Computed values

DFT (r2SCAN) run on CeIrCu [Imma] finished: compression modulus = 140 GPa
DFT (r2SCAN) run on Ra2Sb2O7 [P-1] finished: magnetic moment per atom = 0.0 μB/atom
DFT (r2SCAN) run on TiNiGe [Pnma], (210) surface finished: r2SCAN-calculated hydrogen adsorption energy ΔE_H = -0.99 eV, ΔE_ads(OH) at the r²SCAN level = -1.125 eV, E_ads(H) − E_ads(OH) (r²SCAN) = 0.14 eV
DFT (r2SCAN) run on Ta5AuS [F-43m] finished: calculated density = 15.24 g/cm³, E_compound − E_competing phases = -6 meV atom⁻¹, crystal binding energy relative to isolated atoms = 6.98 eV atom⁻¹, total DOS at the Fermi energy = 0.50 per eV per atom
DFT (r2SCAN) run on La2Bi2Ti3O12 [Pc], neutral missing oxygen atom finished: change in total supercell magnetisation on introducing a vacancy = 0.00 Bohr magnetons
DFT (r2SCAN) run on VNi2Ir [I4/mmm] finished: volume per atom = 12 Å^3/atom
DFT (r2SCAN) run on westerveldite (FeAs) finished: magnetic moment per atom = 0.0 μB/atom
r²SCAN+rVV10 run on Lu2Be2SiO7 [P-42_1m] finished: magnetic moment per atom = 0.0 μB/atom
DFT (r2SCAN) run on InWO4 [Cmmm], neutral O vacancy, O-rich finished: energy of formation = 4.7 eV
r²SCAN+rVV10 run on α-RhBi2 finished: shear modulus G = 46 GPa, E = 119 GPa
DFT (r2SCAN) run on Zr3Pt4Sb4(100) surface [I-42m] finished: r2SCAN-calculated hydrogen adsorption energy ΔE_H = -0.65 eV, ΔE_ads(CO) at the r²SCAN level = -1.60 eV, E_ads(H) − E_ads(CO) (r²SCAN) = 0.95 eV
derived from HSE06, and from the study of a defect (r²SCAN, against HSE06's band edges) run on A-type Dy2O3, hydrogen interstitial (remark: 4f levels left out) finished: E_form(H⁺) at the H donor level = 2.03 eV
DFT (r2SCAN) run on Ca4CeN4(001) surface [C2/m] finished: ionisation energy = 2.1 eV
DFT (r2SCAN) run on C15 HfW2(311) surface finished: electron work function = 4.0 eV
r²SCAN+U run on La11V4O26 [P1] finished: compression modulus = 92 GPa
r²SCAN+rVV10 run on Sc4As3Se [Cmmm] (remark: 100% if the elements aren't told apart) finished: percentage area of the main crystallographic form in the equilibrium habit = 67 %
DFT (r2SCAN) run on CuSn2Sb3 [Cc] finished: volume per atom = 32 Å^3/atom
DFT (r2SCAN) run on Pd2CuH2 [I4/mmm] finished: volume per atom = 10 Å^3/atom
r²SCAN+rVV10 run on Gd3As2Te [P-3m1] finished: elongation of the equilibrium morphology = 1, Wulff shape flatness = 1.01, percentage area of the main crystallographic form in the equilibrium habit = 98 %, weighted surface energy of the Wulff shape = 0.83 J/m^2, ΔE_f (5 nm particle) = -1.563 eV atom⁻¹, ECS sphericity = 0.815
DFT (r2SCAN) run on CaNiGa4 [Cmcm] finished: magnetic moment per atom = 0.0 μB/atom
DFT (r2SCAN) run on Sc3Ni4Si4 [Immm] finished: compression modulus = 151 GPa
DFT (r2SCAN) run on ordered Hg0.2Zn0.8Te0.2Se0.8(110) surface [Imm2] finished: specific surface energy = 0.4 J/m^2
DFT (r2SCAN) run on YRh4B4 [P42/nmc] finished: calculated density = 8.64 g/cm³, E_compound − E_competing phases = 19 meV atom⁻¹, crystal binding energy relative to isolated atoms = 6.27 eV atom⁻¹, total DOS at the Fermi energy = 0.47 per eV per atom
RPBE run on Pd3Te4(0001) surface [P-3m1] finished: H adsorption energy (RPBE) = 0.51 eV, RPBE adsorption energy of CO = -0.009 eV, difference in adsorption energy (H minus CO) calculated with the RPBE functional = 0.52 eV
r²SCAN+rVV10 run on Sr2Hf3O8 [C2/m] finished: volume per atom = 15 Å^3/atom
r²SCAN+U run on Ho2NiMnO6 [P2_1/c] finished: shear modulus G = 95 GPa, E = 246 GPa
DFT (r2SCAN) run on ordered SrZr0.75Ti0.25O3 [P-1] finished: compression modulus = 165 GPa
DFT (PBEsol) run on Sc2CuAl3 [R-3m] finished: surface energy for the energetically favored orientation and termination = 1.47 J/m^2
DFT (r2SCAN) run on B2 TmAu finished: formation energy per atom = -1.0 eV atom⁻¹
hybrid DFT (HSE06) run on Mg3SeS2 [Cc] finished: calculated E_g (direct) = 4.12 eV, calculated band gap including spin-orbit coupling = 4.06 eV
DFT (r2SCAN) run on Mg2BN2Br [C2/c] finished: volume per atom = 15 Å^3/atom
HSE06+D3 run on Zn2GaO2N [Cmc2_1] finished: magnetic moment per atom = 0.0 μB/atom